Ca2Al2O5 (space group Ima2), Cd substituting for Al (4-fold site), 1 in 8 by PBEsol => substitution energy 7.01 eV
tetragonal In2CuAgSe4 (space group I-42m), Sb at the Se position (Sb_Se), site fraction 1/16 by PBEsol => substitution energy 1.30 eV
monoclinic In2Ag9Sr3 (space group C2/m), La at the Sr position (La_Sr) (18-fold site), site fraction 1/6 by rMS-RPBEl (remark: doubtful: it includes the strain energy of another functional's geometry) => substitution energy -0.01 eV
TaNbCo3Cu (space group R3m), Ti substituting for Ta, 1 in 4 by PET-OMat-S (machine-learned potential) => substitution energy -0.31 eV
trigonal In3La9O2 (space group P-3m1), Sc at the In position (Sc_In) (site 2 of 2), site fraction 1/6 by HSE06 => substitution energy 1.87 eV
Y2Si2O7 (space group P21/m), Nb substituting for Si (site 2 of 2), 1 in 8 by r2SCAN => substitution energy 2.81 eV
triclinic SnZrS3Se (space group P1), W at the Sn position (W_Sn) (5-fold site), site fraction 1/4 by r²SCAN+rVV10 => substitution energy 0.07 eV
La10Ge3As3 (space group P-62m), Pb substituting for Ge, 1 in 6 by HSE06 (remark: doubtful: it includes the strain energy of another functional's geometry) => substitution energy 0.39 eV
monoclinic ordered LaTa0.5Nb0.5O4 (space group P2), Lu at the La position (Lu_La) (site 1 of 2), site fraction 1/4 by PBEsol => substitution energy 0.42 eV
D024 Pd3Ti (space group P6_3/mmc), Pt at the Ti position (Pt_Ti) (site 1 of 2), site fraction 1/12 by r²SCAN+rVV10 (remark: doubtful) => substitution energy 2.56 eV
PdAl (space group P213), Cu substituting for Pd, 1 in 16 by OFR2 (remark: doubtful: it includes the strain energy of another functional's geometry) => substitution energy 1.12 eV
NaCl-type scandium monoselenide, Rh at the Sc position (Rh_Sc), site fraction 1/16 by TM (remark: doubtful: it includes the strain energy of another functional's geometry) => substitution energy 1.68 eV
Ba4GeP (space group P4/mmm), Cl substituting for P, 1 in 4 by LDA (remark: doubtful: it includes the strain energy of another functional's geometry) => substitution energy -0.04 eV
monoclinic GaAu2Te3 (space group Cc), Br at the Te position (Br_Te) (site 3 of 3), site fraction 1/18 by PBEsol => substitution energy -0.24 eV
tetragonal ZnIr3V2 (space group P4/mmm), Au at the Zn position (Au_Zn), site fraction 1/4 by PBEsol => substitution energy 1.19 eV
monoclinic Zn6SeTe5 (space group Cm), Al at the Zn position (Al_Zn) (site 3 of 6), site fraction 1/18 by r2SCAN (remark: doubtful) => substitution energy 1.21 eV
tetragonal Al2Co2Ir2MnHf (space group P-4m2), In at the Al position (In_Al) (8-fold site), site fraction 1/8 by PET-OMat-S (machine-learned potential) => substitution energy 1.88 eV
rhombohedral Ta3HfC3 (space group R3m), Ti at the Ta position (Ti_Ta) (site 3 of 3), site fraction 1/12 by r²SCAN+SOC (remark: doubtful: it includes the strain energy of another functional's geometry) => substitution energy -0.10 eV
orthorhombic scandium(III) sulfide (space group Fddd), Bi at the S position (Bi_S) (site 1 of 2), site fraction 1/24 by r2SCAN => substitution energy 4.12 eV
tetragonal SnHgCu2S4 (space group I-42m), Al at the Cu position (Al_Cu), site fraction 1/8 by HSE06 (remark: doubtful: it includes the strain energy of another functional's geometry) => substitution energy 0.67 eV
Au5Ag4In6 (space group Cm), Zn substituting for In (site 1 of 6), 1 in 18 by PET-OMat-S (machine-learned potential) => substitution energy 0.40 eV
CsCaCO3F (space group P-62m), Ge substituting for C (site 2 of 2), 1 in 6 by BLYP (remark: doubtful: it includes the strain energy of another functional's geometry) => substitution energy 1.93 eV
rhombohedral Cu2PdSc4Mg (space group R-3m), Au at the Pd position (Au_Pd), site fraction 1/4 by SevenNet-l3i5 (machine-learned potential) => substitution energy 0.15 eV
cubic AlMnNb6 (space group Pm-3), Co at the Mn position (Co_Mn), site fraction 1/4 by LDA (remark: doubtful: it includes the strain energy of another functional's geometry) => substitution energy -0.24 eV